formula  symmetry  case  method  length of lattice vector a [Å]  lattice constant b [Å]  lattice parameter c [Å]  D_calc [g/cm^3]  average distance from each atom to its closest neighbor [Å]  minimum distance from Sb to its nearest neighbors [Å]
BiSbSeTe2  C2/m, No. 12  (100) biaxial strain, ε = +1.6%  r2SCAN+D3(BJ)  20.20  4.316  7.488  6.818  3.009  2.965